Calculated properties

* interstitial H₂ molecule in 1:4:1 amorphous In-Ga-Zn oxide (ratio In:Ga:Zn), Fermi level at the bottom of the conduction band, with H₂ gas as the reference state: r2SCAN meta-GGA (remark: a learned potential made the glass; not checked against measurements) site-to-site scatter (one standard deviation) of formation energies beside voids, with H₂ remaining whole in charge state 0 0.09 eV
* hexagonal Al₃Zr₄ (P6/mmm), monocrystalline with (101̄1) top facet, current flow in the plane of that facet and normal to [1̄21̄0], zero surface specularity: r2SCAN + a Boltzmann size-effect model (remark: not checked against measurements; its bulk resistivity comes from a calculation that missed its lab check) ρ_film (5 nm, 295 K) 48.9 μΩ-cm, ρ_film (10 nm, 295 K) 34.8 μΩ-cm, ρ_film (20 nm, 295 K) 27.6 μΩ-cm
* bare Co(0001), bis(ethylcyclopentadienyl)ruthenium adsorbed, 0.84 nm² cell: transition-state theory on optB88-vdW//r2SCAN+rVV10 (remark: not checked against measurements; a lower, reacted state exists; crowded by its periodic images) Arrhenius activation energy of molecular desorption at 250 °C 1.11 eV, decadic logarithm of the molecular desorption rate constant in s⁻¹ at 150 °C 4.3, decadic logarithm of the molecular desorption rate constant in s⁻¹ at 250 °C 6.9, decadic logarithm of the molecular desorption rate constant in s⁻¹ at 350 °C 8.6, decadic logarithm of the molecular desorption rate constant in s⁻¹ at 450 °C 9.8
* h-BN (P63/mmc), interstitial H next to interstitial H, at the measured lattice, charge -1, spin 1/2, about C2h symmetry, nucleus: N with 3 B at 1.44 to 1.45 Å, 3.49 Å from the atom with the most spin, mean of 2 alike: r2SCAN on HSE06 geometries (remark: this charge is never the stable one) ¹⁴N NQCC -0.05 MHz, net unpaired spin inside the atomic Voronoi polyhedron 0.004 electrons
* CH₃CCH adsorbed on the Al/Ir termination of IrAl(110): detailed balance with unit sticking on rev-vdW-DF2 (remark: this method missed its lab check on binding energies) log10 of the desorption rate constant in s⁻¹ at 200 °C -10.2, log10 of the desorption rate constant in s⁻¹ at 300 °C -5.4, log10 of the desorption rate constant in s⁻¹ at 400 °C -2.0
* zinc-blende AlP (F-43m), F on P's site, neutral, F relaxed off the site, like an interstitial beside a vacancy: r2SCAN meta-GGA length of each of the 2 shortest F–Al contacts, counting neighbors of F and of its unrelaxed position 1.86 angstrom, longitudinal force constant between F and each of the 2 nearest Al atoms neighboring it or its starting site 4.5 eV/Å², d(F–Al) for the 3rd–4th closest Al atoms among the neighbours of F and of its original site 3.11 angstrom, F–Al stretching force constant for the 3rd to 4th nearest Al among the neighbors of F and of its initial site 0.3 eV/Å²
* isolated neutral K–Ga diatomic system, collision: head-on, energy: CM frame, electronic state: lowest found: scalar-relativistic PBE0 (remark: not checked against measurements) closest-approach distance at 1 eV 2.247 angstrom, closest-approach distance at 3 eV 1.966 angstrom, closest-approach distance at 10 eV 1.608 angstrom, closest-approach distance at 30 eV 1.299 angstrom, closest-approach distance at 100 eV 0.989 angstrom, closest-approach distance at 300 eV 0.730 angstrom
* gas-phase reaction [Hf(OiPr)4]2 → 2 Hf(OiPr)4: a collision-limit estimate on r2SCAN-D4//PBE0-D3(BJ) (remark: not checked against measurements) upper-bound log10 k(p→∞) at 200 °C, with k in s⁻¹ 8.6, upper-bound log10 k(p→∞) at 300 °C, with k in s⁻¹ 11.4
* cubic NiSi₂ (Fm3̄m), freestanding 1.86 nm thick membrane with (111) surface orientation, made, 18-atomic-layer slab, Si-terminated on both sides, unrelaxed spacing of 0.78 Å to the subsurface Ni layer: r2SCAN meta-GGA density of states at the Fermi level 0.274 states/(eV atom)
* bare C54-phase TiSi₂(001), C atom (bonded to 3 H and C; 2.7 Å above the adsorbate-free surface's top heavy atom) of intact adsorbed AlEt3, coverage = 0.64/nm2: r2SCAN+rVV10 (remark: the thin slab distorts; the surface is metastable, as it has a lower form) smallest bonded C–H distance 1.09 angstrom, distance from C to its farthest bonded H neighbor 1.11 angstrom, internuclear distance of the carbon-carbon bond 1.54 angstrom
* amorphous Ga-Zn oxide (Ga:Zn = 1:2), H atom (nearest O at 0.977 and 2.46 Å; its O has Ga at 1.91 Å (which has 4 O), Zn at 1.99 Å (4 O), Zn at 2.46 Å (5 O)) at interstitial H (charge 0; as a hydroxyl; nearest metals Ga at 2.4 Å, Zn at 2.5 Å, Ga at 2.6 Å, Zn at 2.7 Å and Zn at 2.8 Å): LAK on r2SCAN geometries (remark: not checked against measurements; a learned potential made the glass; this form is never the stable one in HSE06) ¹H isotropic hyperfine coupling constant -10.7 MHz, ¹H hyperfine coupling tensor principal component (smallest in magnitude) 3.9 MHz, ¹H HFCC (intermediate-magnitude principal component) -13.9 MHz, ¹H HFCC (largest-magnitude principal component) -22.1 MHz
* cubic AsIn (F4̄3m), 1/6[112̄](111) slip, slip between the narrowly spaced planes (glide set), biaxial in-plane strain of −2%: LDA on r2SCAN geometries (remark: not checked against measurements) unstable stacking fault energy γ_usf with relaxation only normal to the slip plane 1162 mJ/m², generalized stacking fault energy (GSFE) at the end of the slip path, relaxed only normal to the fault plane 33.0 mJ/m²
* nitrogen vacancy near the interface of silicon (001) with Si₃N₄, site in the amorphous Si₃N₄ film, 4.3 Å off interface 2, CN = 3 (Si): TASK (remark: one site in one model; the same calculation in HSE06 missed its lab check) E(+1/0) − E_V, with E_V of Si 0.35 eV
* wurtzite ZnO (P63mc), H migration by the interstitial mechanism, path: the lowest for long-range travel, charge +1: r2SCAN meta-GGA (remark: not checked against measurements) migration barrier 0.72 eV
* amorphous In-Ga-Zn-O (In:Ga:Zn = 5:1:6), O atom (bonded to 2 In and 1 Zn; to 3 In and 1 Zn without the defect; 2.84 Å from the defect) at an O vacancy holding one H (charge +1; as H on metal; the missing O was bonded to 1 In, 1 Ga and 1 Zn; nearest metals Zn at 1.8 Å, Ga at 2.0 Å, In at 2.7 Å, Zn at 3.3 Å and Zn at 3.4 Å): r2SCAN meta-GGA (remark: not checked against measurements; a learned potential made the glass; without the cell's charged background, about 0.2 eV higher per unit of positive charge; with the core hole its sign may differ) initial-state O 1s core-level shift (CLS) from the mean O binding energy in the defect-free film -0.62 eV, initial-state O 1s core-level shift (CLS) from the same atom's binding energy in the pristine structure -0.15 eV
* [Fe(C₂H₈N₂)(H₂O)₄]²⁺ in aqueous solution, octahedral, quintet, ligand bound by 2 amine N; ligand, in any protonation state: ethylenediamine: B3LYP-D4/C-PCM with no outer waters distance from the most positive H to its bonded O atom 0.971 angstrom, vibrational ZPE 553.8 kJ mol⁻¹, coordination number of Fe 6
* substitutional copper impurity on a host site 2.3 Å below the stepped (321) face of molybdenum: rev-vdW-DF2 (remark: this method missed its lab check on pure metals) substitution energy of Cu for Mo relative to bulk Cu and bulk Mo 1.21 eV, segregation energy ΔE_seg referenced to a like site 4.0 Å beneath the surface (negative values favour this site) 0.13 eV
* clean GaAs(001)-β2(2×4), strained by +3.0% in its plane, reaction 2 As (top layer) → As2(g) + a dimer vacancy (desorption of a group V dimer) at the two atoms of one dimer (bare As and bare As), dimer in the top layer, surface cell of 2.71 nm²: rev-vdW-DF2//r2SCAN+rVV10 (remark: not checked against measurements; for the first to leave a perfect terrace) reaction energy including product desorption 3.02 eV
* the aqueous cleavage of the Ge-O bond of Ge(OH)F2-OGe(OH)3 (a cluster model of GeO2) by H2O2 (keeping its O-O bond), 3 further explicit waters, etchant at 1 mol/L, associative path: ωB97M-V/SMD//B3LYP-D4 (remark: this method missed its lab check; the change with temperature is unreliable) ΔG‡(80 °C, largest rise from reactants or any earlier minimum) 40.9 kJ mol⁻¹, log10 of the reaction rate per bond in 1/s from the Eyring equation at 80 °C with 1 M etchant 6.8
* amorphous InGaZnO4 of low density (5.53 g/cm³), O atom (bonded to 1 In and 2 Ga; 3.63 Å from the defect) at an O vacancy holding two H (charge 0; as two H on metals; the missing O was bonded to 2 In, 1 Ga and 1 Zn; nearest metals Ga at 1.7 Å, Zn at 2.1 Å, In at 2.5 Å, In at 2.8 Å and Ga at 2.9 Å): r2SCAN meta-GGA (remark: such values missed their lab check; a learned potential made the glass) C_Q (e²qQ/h) of ¹⁷O 5.53 MHz, asymmetry parameter η of the electric field gradient tensor 0.78
* diamond cubic Si (Fd3̄m), Ga–Ga complex (Ga_{Si}–Ga_{Si}), most stable geometry for each charge state: DD-r2SCAN Ω_rel for q = -1 with E_F at the valence-band maximum 6.4 Å^3, V_rel (q = -1, E_F = CBM) 9.2 Å^3, rate of change of the formation energy with equibiaxial tensile strain in (001), charge -1, Fermi level at the top of the valence band -50 meV/%, strain derivative of the defect formation energy for uniaxial stress along [110] (tensile strain positive), charge state -1, E_F at the VBM, minimum over defect orientations -49 meV/%, upper limit over orientations of the formation energy vs. tensile strain slope, uniaxial stress along [110], charge -1, Fermi energy at the valence band edge 2 meV/%
* clean Si(001)-2×1 covered by a two-atomic-layer Ge overlayer, neutral Ga atom on Si's site, lateral cell area of 2.36 nm²: r2SCAN+rVV10 mean length of the Ga atom's bonds to the host (in the third atomic layer (between the dimer rows)) 2.42 Å, mean length of the Ga atom's bonds to the host (in the fourth atomic layer (between the dimer rows)) 2.40 Å, mean length of the Ga atom's bonds to the host (in the fourth atomic layer (under a dimer row)) 2.39 Å, average bond length between a Ga atom in the sixth atomic layer and its host neighbors 2.38 angstrom, mean length of the Ga atom's bonds to the host (in the ninth atomic layer) 2.38 Å
* a parallel bilayer of MoSe2 sliding from AbA BcB to AbA CaC stacking, under a vertical pressure of 1 GPa, sites lettered from the bottom, anions in capitals: optB86b-vdW (remark: the same calculation in r2SCAN+rVV10 missed its lab check; sensitive to the choice of valence shells) width of a shear domain wall in the Frenkel–Kontorova model 3.19 nm
* electron-induced ion-pair dissociation of gaseous W(CO)₄(OH₂) into H₂O⁺ and W(CO)₄⁻: B2GP-PLYP-D3(BJ)//ωB97X-D3(BJ) (remark: not checked against measurements) 0 K thermochemical limit for the reaction 11.71 eV